Computed values

Compound; Space group; Theory; E_form [eV/atom]
monoclinic Ga1 Pd8 V2; C2/m, monoclinic; r2SCAN; -0.33
rhombohedral Ni1 Sn2 Sr1; R-3m, rhombohedral; r2SCAN; -0.47
monoclinic Ag1 Cd2 O6 Pa1; C2/m, monoclinic; r2SCAN; -1.83
tetragonal As1 Mn1 Ni6; P4/mmm, tetragonal; r2SCAN; -0.17
V3O5F; Amm2; r2SCAN+U; -2.60
EuY2UN4; P21/m; r2SCAN; -1.72
tetragonal Ca2 Ge3 Pd4 Si1; P-4m2, tetragonal; r2SCAN; -0.70
monoclinic Ca2 K2 Np1 O6; C2/m, monoclinic; r2SCAN; -2.88
Ba6AuP; P-31c; r2SCAN; -0.57
hexagonal Ga1 Nb2 Ni3; P6_3/mmc, hexagonal; r2SCAN; -0.33
monoclinic Ag1 Cd1 In1 S3; Cm, monoclinic; r2SCAN+rVV10; -0.61
orthorhombic Lu3 Tl5; Cmcm, orthorhombic; r2SCAN; -0.25